{"compound": "interstitial hydrogen near the interface of a HfO2/SiO2 stack on Si0.75Ge0.25(001) strained to the Si lattice", "system": "0.5 Å inside Si0.75Ge0.25 from interface 4, where its bottom (001) surface meets SiO2, bonds to 1 Si in charge state +1 and to 1 Si in charge state -1", "method": "TASK", "remark": "one site in one model; shallow levels aren't counted", "stable charge with the Fermi level at the VBM of Si0.75Ge0.25 [e]": 1, "stable charge with the Fermi level at the CBM of Si0.75Ge0.25 [e]": -1}
{"compound": "interstitial H near the SiO2/Si0.75Ge0.25(001) interface, with the Si0.75Ge0.25 strained to Si", "system": "site in a-SiO2 at 5.6 Å from interface no. 1, bound to 1 O in the +1 state and to 1 Si in the -1 state", "method": "HISS", "remark": "one site in one model; shallow levels aren't counted; its depth differs with its charge", "stable charge with the Fermi level at the VBM of Si0.75Ge0.25 [e]": 1, "stable charge with the Fermi level at the CBM of Si0.75Ge0.25 [e]": -1}